Calculated properties

Q: What does AM05 give for Ni2In3 in P-3m1, no. 164 ([11-20] axis strained uniaxially by +1.6%)?
A: The near-Fermi-level density of states (DOS, window half-width ≈ 0.2 eV) is 0.344 states/eV per atom.

Task: estimate the MACE-MPA-0 (machine-learned potential) result for Cu2SnS3 in Imm2, no. 44 (under biaxial strain of +1% in the (001) plane).
Answer: strain-induced change in total energy 0.769 meV/atom and ⟨σ∥⟩ (tension positive) 0.597 GPa

Q: What does r2SCAN+rVV10 give for In4GeO8 in C2/m, no. 12?
A: The E_form is -1.77 eV/atom.

Q: What does MACE-MPA-0 (machine-learned potential) give for FeRhCo4 in Amm2, no. 38?
A: The K0 is 177 GPa.

Task: estimate the PBEsol result for MgGe4Se5 in C2/m, no. 12.
Answer: lowest optical-branch frequency at the BZ center (negative for an imaginary mode) -29.30 cm^-1

Task: estimate the r²SCAN result for ordered Hf0.5Zr0.5V5 in C2/m, no. 12 (under biaxial strain of +1.6% in the (001) plane).
Answer: V/N 14.9 A^3/atom

As measured, unstrained AuCu3 (phase not stated) has a band gap of 0 eV (metallic, no gap).
Q: What does r²SCAN give for AuCu3 in Pmm2, no. 25 (keeping the AuAg3 lattice)?
A: The calculated band gap Eg is 0.00 eV.

Q: What does PBEsol+DMFT give for Sr2IrRuFe2Sn4 in C222?
A: The calculated band gap Eg is 0.00 eV.